ZnO (P63mc) with Ce on 2.08% of the Zn sites (8.8×10²⁰ cm⁻³), periodic array of neutral dopants, at the undoped r2SCAN lattice, site symmetry m, no spin-orbit coupling
functional: LAK on r2SCAN geometries
remark: the same calculation in HSE06 missed its lab check; another form is close in energy, and other methods may prefer it; the relaxation didn't fully converge
rise of the absorption edge (undoped host with as many electrons in rigid bands): 1.140 eV
optical effective mass (undoped host with as many electrons in rigid bands): 0.438 m_e
unscreened plasma energy (undoped host with as many electrons in rigid bands): 1.67 eV

InP (F-43m) with Mn on 3.12% of the In sites (6.1×10²⁰ cm⁻³), periodic array of neutral dopants, at the undoped r2SCAN+rVV10 lattice, site symmetry -43m, no spin-orbit coupling
functional: LAK on r2SCAN geometries
remark: the same calculation in HSE06 missed its lab check
rise of the absorption edge: 0.126 eV

substitutional Ge_(1−x)Be_x (Fd-3m, x = 3.12%, [Be] = 1.4×10²¹ cm⁻³), periodic array of neutral dopants, at the undoped r2SCAN lattice, no spin-orbit coupling, conduction band edge taken at L
functional: LAK on r2SCAN geometries
remark: the same calculation in HSE06 missed its lab check
rise of the absorption edge: 1.244 eV
optical effective mass of the holes: 0.374 m_e
unscreened plasma energy: 3.18 eV

Si-substituted GaAlAs2 (P-4m2, 12.5% of the Al sublattice, dopant concentration 1.4×10²¹ cm⁻³), ordered alloy, periodic array of neutral dopants, at the undoped r2SCAN lattice, no spin-orbit coupling
functional: LAK on r2SCAN geometries
remark: the same calculation in HSE06 missed its lab check; the sampled k-points may miss some valleys
rise of the absorption edge (undoped host with as many electrons in jellium): 0.366 eV
optical effective mass (undoped host with as many electrons in jellium): 0.386 m_e
unscreened plasma energy (undoped host with as many electrons in jellium): 2.21 eV

bulk GaSb (F-43m) in which S substitutes for 6.25% of the Sb (N_S = 1.1×10²¹ cm⁻³), periodic array of neutral dopants, at the undoped r2SCAN+rVV10 lattice, no spin-orbit coupling
functional: TASK on r2SCAN geometries
remark: the same calculation in HSE06 missed its lab check; the sampled k-points may miss some valleys
rise of the absorption edge (undoped host with as many electrons in jellium): 0.744 eV
optical effective mass (undoped host with as many electrons in jellium): 0.202 m_e
unscreened plasma energy (undoped host with as many electrons in jellium): 2.74 eV

cubic ZnS (F-43m) with I on 6.25% of the S sites (1.6×10²¹ cm⁻³), periodic array of neutral dopants, at the undoped r2SCAN lattice, no spin-orbit coupling
functional: DFT-r2SCAN
remark: the same calculation in HSE06 missed its lab check
rise of the absorption edge (undoped host with as many electrons in rigid bands): 1.323 eV
optical effective mass (undoped host with as many electrons in rigid bands): 0.505 m_e
unscreened plasma energy (undoped host with as many electrons in rigid bands): 2.09 eV

MgZnO2 (Pmc21) with Cl on 3.12% of the O sites (1.3×10²¹ cm⁻³), ordered alloy, periodic array of neutral dopants, site beside 2 Mg and 2 Zn, at the undoped r2SCAN lattice, site symmetry m, no spin-orbit coupling
functional: LAK on r2SCAN geometries
remark: the same calculation in HSE06 missed its lab check; another form is close in energy, and other methods may prefer it
rise of the absorption edge (undoped host with as many electrons in rigid bands): 1.094 eV
optical effective mass (undoped host with as many electrons in rigid bands): 0.505 m_e
unscreened plasma energy (undoped host with as many electrons in rigid bands): 1.90 eV

InAs (F-43m) with Sn on 6.25% of the As sites (1.1×10²¹ cm⁻³), periodic array of neutral dopants, at the undoped r2SCAN+rVV10 lattice, no spin-orbit coupling
functional: HSE06 on r2SCAN geometries
remark: this method missed its lab check
rise of the absorption edge (undoped host with as many holes in rigid bands): 0.592 eV
optical effective mass (undoped host with as many holes in rigid bands): 0.477 m_e
unscreened plasma energy (undoped host with as many holes in rigid bands): 1.79 eV

I-substituted In2O3 (Ia-3, 1.04% of O atoms replaced, dopant density 4.8×10²⁰ cm⁻³), periodic array of neutral dopants, at the undoped r2SCAN lattice, no spin-orbit coupling
functional: TASK on r2SCAN geometries
remark: the same calculation in HSE06 missed its lab check
rise of the absorption edge (undoped host with as many electrons in rigid bands): 0.768 eV
optical effective mass (undoped host with as many electrons in rigid bands): 0.345 m_e
unscreened plasma energy (undoped host with as many electrons in rigid bands): 1.38 eV

InAs (F-43m) with Ca on 6.25% of the In sites (1.1×10²¹ cm⁻³), periodic array of neutral dopants, at the undoped r2SCAN+rVV10 lattice, no spin-orbit coupling
functional: HSE06 on r2SCAN geometries
remark: this method missed its lab check
rise of the absorption edge: 0.776 eV
optical effective mass of the holes: 0.598 m_e
unscreened plasma energy: 1.60 eV

wurtzite CdSe (P6₃mc) with an I-for-Se substitution of 6.25%, 1.1×10²¹ per cm³, periodic array of neutral dopants, at the undoped r2SCAN+rVV10 lattice, no spin-orbit coupling
functional: HSE06 on r2SCAN geometries
remark: this method missed its lab check
rise of the absorption edge (undoped host with as many electrons in rigid bands): 1.606 eV
optical effective mass (undoped host with as many electrons in rigid bands): 0.443 m_e
unscreened plasma energy (undoped host with as many electrons in rigid bands): 1.85 eV

tellurium-doped P6₃mc InN with 1.39% substitution on the nitrogen sublattice (4.5×10²⁰ dopant atoms/cm³), periodic array of neutral dopants, at the undoped r2SCAN lattice, no spin-orbit coupling
functional: LAK on r2SCAN geometries
remark: the same calculation in HSE06 missed its lab check
rise of the absorption edge (undoped host with as many electrons in rigid bands): 1.280 eV
optical effective mass (undoped host with as many electrons in rigid bands): 0.325 m_e
unscreened plasma energy (undoped host with as many electrons in rigid bands): 1.37 eV

As-doped InGaZnO4 (R3m, 11.1% of Zn sites substituted, 1.4×10²¹ cm⁻³), crystal with Ga and Zn in separate layers, periodic array of neutral dopants, at the undoped r2SCAN lattice, site symmetry 1, no spin-orbit coupling
functional: TASK on r2SCAN geometries
remark: the same calculation in HSE06 missed its lab check; another form is close in energy, and other methods may prefer it
rise of the absorption edge (undoped host with as many electrons in rigid bands): 1.265 eV
optical effective mass (undoped host with as many electrons in rigid bands): 0.476 m_e
unscreened plasma energy (undoped host with as many electrons in rigid bands): 1.99 eV

Si_In-substituted γ-InSe (R3m) at an Si fraction of 2% on the In site, 3.4×10²⁰ cm⁻³, bulk layered crystal, periodic array of neutral dopants, site beside 3 Se and 1 In (in its layer's lower half, along z), at the undoped r2SCAN+rVV10 lattice, site symmetry 3m, no spin-orbit coupling
functional: TASK on r2SCAN+rVV10 geometries
remark: the same calculation in HSE06 missed its lab check; another form is close in energy, and other methods may prefer it; the sampled k-points may miss some valleys
rise of the absorption edge (undoped host with as many electrons in jellium): 0.739 eV
optical effective mass (undoped host with as many electrons in jellium): 0.361 m_e
unscreened plasma energy (undoped host with as many electrons in jellium): 1.14 eV

bulk InSb (F-43m) in which 6.25% of the indium sites are occupied by tin (impurity density 9.0×10²⁰ cm⁻³), periodic array of neutral dopants, at the undoped r2SCAN+rVV10 lattice, no spin-orbit coupling
functional: DFT-r2SCAN
remark: the same calculation in HSE06 missed its lab check; the sampled k-points may miss some valleys
rise of the absorption edge (undoped host with as many electrons in jellium): 1.145 eV
optical effective mass (undoped host with as many electrons in jellium): 0.204 m_e
unscreened plasma energy (undoped host with as many electrons in jellium): 2.47 eV

bulk InP (F-43m) in which 1.56% of the indium sites are occupied by mercury (impurity density 3.1×10²⁰ cm⁻³), periodic array of neutral dopants, at the undoped r2SCAN+rVV10 lattice, no spin-orbit coupling
functional: LAK on r2SCAN geometries
remark: the same calculation in HSE06 missed its lab check
rise of the absorption edge: 0.125 eV
optical effective mass of the holes: 0.591 m_e
unscreened plasma energy: 0.846 eV